First-principles data

Within DFT (r2SCAN), BaMg2LaCo (P4/mmm) is found to have a lattice parameter along the a axis of 5.343 Å and a length of lattice vector c of 4.997 Å.